First-principles data

* Cs₃K₂AuAs₂ (cesium potassium gold arsenide) in #166: PET-OMat-S (machine-learned potential) lowest optical-branch frequency at the BZ center (negative for an imaginary mode) 28.68 cm⁻¹
* intermetallic YFe in #194: hybrid DFT (HSE06) Debye temperature derived from elastic moduli 343.3 K
* CrIn in P4/nmm: DFT-LDA (remark: not the ground state; doubtful) enthalpy of formation 0.29 eV atom⁻¹
* CoIr₃Ge₂ (cobalt iridium germanide) in #187, at p = 4 GPa: DFT (r2SCAN) relative volume variation -1.473 %
* ordered In₀.₅Ga₀.₅N in #26: DFT-LDA (remark: doubtful: it includes the strain energy of another functional's geometry) enthalpy of formation -0.46 eV atom⁻¹
* Co₂C (cobalt carbide) in #58: WC (remark: doubtful: the average over energy may be far from the value at the Fermi level itself, and can even change the other way) mean density of states in a window of roughly ±0.2 eV centred on EF 0.941 states/eV per atom
* SrZrSb₂ (strontium zirconium antimonide) in #166: DFT (r2SCAN) volumetric mass density 5.754 g/cm³, average nearest-neighbor distance ⟨dNN⟩ 3.053 Å, a 4.307 Å, unit-cell parameter c 22.76 Å, mean distance d_avg of the 6 nearest atoms from the Zr site 2.970 Å
* Al₃BNP₃ in #8, (010) in-plane biaxial strain of -1%: DFT (r2SCAN) first-shell B bond distance (max.) 1.607 Å, εzz (z normal to the (010) plane) 0.588 %